DFT results

Formula; Space group; Theory; Remark; Magnetization M [μ_B/atom]
GdAlNb₂O₆; C2/m; DFT-r2SCAN; the magnetic order is undecided; 0.70
Sc₂Si₂O₇; P1̄; r2SCAN+rVV10; -; 0.00
Bi₂FeCrO₆; R3; r2SCAN+U; -; 0.20
Lu₂ZnGaGeAsO₂; R3m; DFT-r2SCAN; -; 0.00
ScMgCuAu; F-43m; DFT-PBEsol; -; 0.00
DyLuIrAu; F-43m; DFT-r2SCAN; 4f moments left out; 0.00
GeSi₂As₃; Cmc2₁; r2SCAN+rVV10; -; 0.00
Si₃B₃O₉N; R32; DFT-r2SCAN; -; 0.00
chalcopyrite BeGeP₂; -; DFT-r2SCAN; -; 0.00
Zn₈(NH₂)₈ClF₇; P1; DFT-r2SCAN; -; 0.00
AsCl₂F; Pnma; HSE06+D3; -; 0.00
CuInS₂; P2/m; DFT-r2SCAN; -; 0.00
CsRbGa₂O₄; Pbca; r2SCAN+rVV10; -; 0.00
CrB₃; R3̄m; DFT-r2SCAN; -; 0.00
CsSb₂Se₄; C2/m; DFT-r2SCAN; -; 0.00
Ba₃MoN₃; P6₃/m; DFT-r2SCAN; -; 0.00
HgCd₃GeTe₆; P4̄2₁m; DFT-HSE06; -; 0.00
M'-YTaO₄; P2/c; DFT-HSE06; -; 0.00
CuCdPtTiO₆; P222₁; r2SCAN+rVV10; -; 0.00
Sn₃IrF₃; R3̄c; r2SCAN+rVV10; -; 0.00
Cu₂MgTe₂; P3̄m1; DFT-r2SCAN; -; 0.00
WBO₃; P6₃/m; r2SCAN+U; -; 0.00
BTe; P3̄m1; HSE06+D3; -; 0.00
Cu₃Ge; P6₃/mmc; DFT-r2SCAN; -; 0.00
CaIn₄Pb₅; P4/mmm; DFT-r2SCAN; -; 0.00
TiV₂; P3̄m1; r2SCAN+rVV10; -; 0.00
Fe₄Pd₃Pt; P4/mmm; DFT-r2SCAN; -; 1.76
RaSr₂PbTe₄; Pmmm; DFT-r2SCAN; -; 0.00
MgSn₂O₅; Cc; DFT-HSE06; -; 0.00
TaGaAl₂; I4/mmm; DFT-PBEsol; -; 0.00
Heusler DyPd₂Sn; -; DFT-r2SCAN; 4f moments left out; 0.00
arsenopyrite FeAsS; -; r2SCAN+rVV10; -; 0.00